First-principles data

| formula | space group | case | functional | result |
|---|---|---|---|---|
| boron monosulfide | No. 12 | temperature: 300 | Boltzmann equation in r2SCAN+rVV10 | mean width of the phonons, as a share of their frequency, in r2SCAN with dispersion forces at 300 K 0.3 %; share of the lattice thermal conductivity that is tunnelling between modes at 300 K by the Boltzmann equation in r2SCAN 0.11 % |
| Ba9AgCd4Sb9 | No. 26 | temperature: 300 | Boltzmann equation in r2SCAN+rVV10 | mean width of the phonons, as a share of their frequency, in r2SCAN with dispersion forces at 300 K 3.0 % |